* C54 TiGe2 (Fddd), (311) surface: DFT (PBEsol) E_surf 1.51 J m⁻²